First-principles data

When a Ga atom (bonded to 4 O at 1.79 to 1.86 Å) in low-density a-InGaZnO4 (ρ = 5.24 g/cm³) (defect-free, quenched sample 3) is calculated with r2SCAN with semicore states (remark: such values missed their lab check; a learned potential made the glass), the ⁷¹Ga C_Q is -17.5 MHz.
When the SiH3N(CH3)2/TiSi2(021) adsorption system (C49 phase, Si outermost layer, axes ordered a < c < b) is calculated with rev-vdW-DF2 (remark: this method missed its lab check; the surface itself rearranges), the energy of adsorption (negative = exothermic) is -1.29 eV and the reaction energy of formation from gaseous CH4, NH3, SiH4 and H2 is 0.33 eV.
We ran ωB97M-V/C-PCM//B3LYP-D4 on the aqueous cleavage of the Si-Si bond of Si(SiH3)F2-SiH3 (a cluster model of silicon) by water (helped by F⁻) (3 further explicit waters, etchant at 1 mol/L, associative path) (remark: this method missed its lab check) and found that its Gibbs energy change ΔG for forming the prereaction complex from the separated reactants at 25 °C is 17.7 kJ mol⁻¹, its Gibbs free energy of the first transition state (Si-O bond formation and 2 H transfers) relative to the separated reactants at 25 °C is 38.9 kJ mol⁻¹, its free-energy difference at 25 °C (first intermediate, an adduct, minus separated reactants) is 3.3 kJ mol⁻¹, its Gibbs free energy of TS2 (Si–Si bond cleavage) relative to the separated reactants at 25 °C is 46.9 kJ mol⁻¹, its ΔG(IM2) relative to isolated reactants (bond cleaved, new group on central atom, T = 25 °C) is 34.0 kJ mol⁻¹ and its ΔGPC relative to isolated reactants (T = 25 °C) is -108.8 kJ mol⁻¹.
When the vacancy-vacancy pair (v_Si–v_Si) in diamond cubic Si (Fd-3m) (charge -1, spin 1/2, about Cs symmetry, nucleus: Si with 3 Si at 2.36 to 2.40 Å, 3.58 Å from the atom with the most spin, mean of 2 alike) is calculated with DD-PBE0 on HSE06 geometries (remark: the ground state is unsure; may not be the lowest state of this charge; may be spin-contaminated; not the lowest state that a search found), the Voronoi spin population of the atom is 0.199 electrons.
When the wet-etch reaction in which HF2⁻(aq) breaks the Si-Si bond of silicon native oxide modeled as a SiH(OSiH3)(SiH3)-SiH3 cluster (3 further explicit waters, etchant at 1 mol/L, associative path) is calculated with PBE0-D3(BJ)/SMD//B3LYP-D4 (remark: this method missed its lab check; rough, as its top isn't a saddle), the effective activation Gibbs energy at 25 °C (maximum rise above the lowest preceding minimum, reactants included) is 85.9 kJ mol⁻¹ and the log10 of the pseudo-first-order Eyring rate constant per bond in s⁻¹ at 25 °C and 1 mol/L etchant is -2.3.
We ran PBE0-D3(BJ)//ωB97X-D3(BJ) on the gas-phase dissociative electron attachment e⁻ + Mo(C2Me2)(CO)4 → Mo(C2Me2)(CO)3⁻ + CO (C2Me2: 2-butyne) (remark: not checked against measurements) and found that its thermochemical threshold at 0 K is -0.01 eV.
When an In atom (bonded to 6 O; 3.97 Å from the defect) at an O vacancy holding one H (charge +1; as H on metal; the missing O was bonded to 3 In and 1 Zn; nearest metals Zn at 1.9 Å, In at 2.2 Å, In at 2.3 Å, In at 2.7 Å and Zn at 3.6 Å) in In-Ga-Zn oxide (amorphous, 1:1:2 metal atomic ratio) is calculated with r2SCAN (remark: such values missed their lab check, which had only other elements; a learned potential made the glass; includes a lasting rearrangement of the glass), the ¹¹⁵In NMR quadrupolar coupling parameter C_Q is -136 MHz and the EFG asymmetry parameter η is 0.50.
We ran vdW-DF2 on Hf(MeCp)2Me(OMe) adsorbed on bare TiN(100) (coverage 0.56 per nm², intact) (remark: the same calculation in r2SCAN+rVV10 missed its lab check) and found that its adsorption energy, defined as E(adsorbate/surface) − E(surface) − E(free adsorbate) is -0.86 eV.
We ran BEEF-vdW on rev-vdW-DF2 geometries on an ordered monolayer of the sulfonic acid C4H10O3S (R-SO3H → RSO3* + H*, R = butyl, H* on a surface anion) on bare m-HfO2(001) surface (3.79 molecules per nm², 1 per cell) (remark: not checked against measurements) and found that its grafting energy per molecule from the vapour onto the ungrafted surface (favourable when negative) is -2.39 eV.
We ran PBEsol ΔSCF on r2SCAN+rVV10 geometries on an F atom (in F5Mo; bonded to Mo, and to 2 Co of the surface; one of 2 alike) of the adsorbed product of the step MoF6 → MoF5* + F* on pristine Co(0001) (coverage 1.19 per nm²) (remark: its lab check passed, but had no case like this; the product may have lower forms) and found that its F 1s binding energy (referenced to the Fermi level, calibrated to one measured line) is 683.82 eV.
We ran r2SCAN + Landauer transport on the asymmetric 65° grain boundary (5 -2 11)/(-6 -1 9) in D022 Al3Ti (remark: this method missed its lab check on pure metals' clean boundaries; without spin, though a magnetic state lies lower) and found that its RA product is 1.94 fΩ m², its average probability that an electron coming from the (5 -2 11) grain is reflected is 50.1 %, its average probability that an electron coming from the (-6 -1 9) grain is reflected is 51.3 % and its area-normalised Landauer conductance, G/A is 0.2616 ×10¹⁵ S/m².
When the reaction N-SiH(NMe2)2* + NH3 → N-SiH(NH2)(NMe2)* + HNMe2 (co-reactant's ligand exchange; following N-H* + SiH(NMe2)3 → N-SiH(NMe2)2* + HNMe2; the grafted Si is bonded to one NH of the surface) on beta-Si3N4 (0001) surface, 6.0 NH2/nm² + 6.0 NH/nm² (1.50 nm² cell) is calculated with ωB97M-V//r2SCAN+rVV10 with a CCSD(T) cluster correction (remark: r2SCAN+rVV10 missed its lab check on barriers), the activation barrier relative to the adsorbed state is 1.85 eV, the ΔETS with reactants at infinite separation as reference is 1.46 eV and the Eb,rev referenced to the adsorbed products is 1.63 eV.
When gaseous Mo(CH3)F4 is calculated with ωB97X-D3(BJ), the net dipole moment is 1.88 D.
We ran rev-vdW-DF2//r2SCAN+rVV10 on the reaction Mo(MeCp)(CO)2(NO) → Mo(MeCp)(CO)(NO)* + CO (Mo(MeCp)(CO)2(NO) = dicarbonyl(methylcyclopentadienyl)(nitrosyl)molybdenum) at a full inhibitor layer of (dimethylamino)trimethylsilane (bound by SiMe3(NMe2) + H* → SiC3H9* + C2H7N; 2.7 per nm²), less one molecule per cell, on amorphous Al2O3 with 7.2 OH per 100 Å² of surface (1.11 nm² cell) (remark: not checked against measurements; from a constrained structure, not a true saddle; one patch of a glass that a learned potential made; the slab has a lower form; the true top may be higher) and found that its ΔE‡ relative to the separated reactants is 0.13 eV, its activation energy from the adsorbed state is 0.80 eV and its ETS(inhibited) − ETS(uninhibited), each at its best site is -0.21 eV.
We ran r2SCAN on an O vacancy near the interface of Al2O3 on Si(001) (6.7 Å into the amorphous Al2O3 from interface 1, the upper (001) face of Si against Al2O3, at a site bonded to 3 Al, Fermi level at the VBM of Si, against O2 molecules) (remark: one site in one model; not checked against measurements) and found that its E_f (q = 0) is 5.88 eV.
When Zn0.67Mg0.33O (wurtzite), Be content 16.7% of cation sites (stress-free, one quasi-random Zn24Mg16Be8O48 cell) is calculated with LDA (remark: not checked against measurements), the static dielectric tensor component ε11 = ε22 at constant strain (3 ∥ c) is 7.61 and the static dielectric constant parallel to c at constant strain, ε∥^S is 8.59.
When the aqueous equilibrium [Ta(HPO4)(OH)3(H2O)2] ⇌ [Ta(HPO4)(OH)4(H2O)]⁻ + H⁺ (ligand, in any protonation state: phosphate) is calculated with ωB97M-V/SMD//B3LYP-D4 with 12 explicit outer waters plus a DLPNO-CCSD(T) correction found without them (remark: the same calculation in ωB97M-V/SMD missed its lab check; the method's mean absolute error on like measurements is 1.9 log units), the dissociation constant (pKa, 25 °C) is 7.1.
When an isolated neutral C–Ta atom pair (lowest electronic state found, relative to the separate atoms) is calculated with scalar-relativistic r2SCAN (remark: not checked against measurements), the energy relative to the separated atoms at R = 0.5 Å is 665.0 eV, the energy relative to the separated atoms at R = 0.6 Å is 369.1 eV and the energy relative to the separated atoms at R = 0.7 Å is 210.2 eV.
We ran r2SCAN+rVV10 on a T-phase (P42/nmc) Hf0.5Zr0.5O2 (112) film with 8 layers of metal ions and vacuum on both sides (indexed on a 3.6 × 3.6 × 5.2 Å cell, Hf and Zr in alternate planes, with 3 HF taken up on each face per 37 Å² cell) (remark: not checked against measurements; it may have no barrier to the lower form; sensitive to the arrangement of H; only metastable) and found that its absolute electrostatic potential energy difference between the vacuum regions on either side of the slab is 0.01 eV.
We ran HSE06 on r2SCAN geometries on crystalline InGaZnO4 (R3m) at a substitutional Zr doping level of 1.4×10²¹/cm³ (In-site fraction 11.1%) (crystal with Ga and Zn in separate layers, periodic array of neutral dopants, at the undoped r2SCAN lattice, no spin-orbit coupling) (remark: this method missed its lab check) and found that its rigid-band blue shift of the absorption edge of the undoped host at the same electron density is 1.341 eV, its rigid-band electron optical effective mass of the undoped host at equal carrier density is 0.455 m₀ and its unscreened plasma energy of the undoped host in the rigid-band approximation at the same electron concentration is 2.03 eV.
When the reaction Mo((CH3)3CN)(N(CH3)2)2* → Mo((CH3)3CN)(N(CH3)2)* + N(CH3)2* on Si-terminated Mo3Si(110) is calculated with rev-vdW-DF2, the dTS(Mo-N), breaking bond is 3.37 Å, the modulus of the imaginary harmonic frequency of the transition structure on a rigid slab is 143 cm^-1, the net atomic Bader charges summed over the adsorbate in the transition state is -1.70 e and the change in forward activation energy on including zero-point energy is -0.08 eV.
We ran ωB97M-V//ωB97X-D3(BJ) on dissociative ionization of gas-phase NHBr2 by electron impact to give NHBr⁺ + Br + 2e⁻ (remark: not checked against measurements; a ground state's spin is unsure) and found that its thermochemical threshold at 0 K is 11.74 eV.
We ran ωB97M-V/SMD//B3LYP-D4 with no outer waters on the aqueous conversion of [As(C2O4)(OH)] (trigonal pyramidal, singlet, ligand bound by 2 carboxyl O) to [As(C2O4)(OH)(H2O)] (seesaw, singlet, ligand bound by 2 carboxyl O) (balanced by liquid water; ligand, in any protonation state: oxalate) (remark: not checked against measurements) and found that its ΔG⦵ at 25 °C is 12.1 kJ mol⁻¹.
We ran RPBE//r2SCAN+rVV10 on the reaction GeH3CH3(g) → GeH2CH3* + H* (dissociative adsorption) at two bonded surface atoms (bare Ge and bare Ge) on H-covered Ge(110) surface, apart from the reacting sites (1.36 nm² cell) (remark: not checked against measurements) and found that its ΔE_ads before reaction (negative if bound) is 0.16 eV and its ΔE_rxn from the separated reactants to the product is -0.78 eV.